Simulation summary

Ba2Ga6SiGe in Aem2, #39, (2,2) superlattice | PET-MAD-S 1.6 (machine-learned potential) | shear modulus (Hill average) 24.87 GPa | Young's modulus (Hill average) 64.13 GPa | Poisson's ratio (Hill average) 0.289 | longitudinal speed of sound in a polycrystal 3.756 km/s | transverse speed of sound in a polycrystal 2.045 km/s | elastic Debye temperature 241.8 K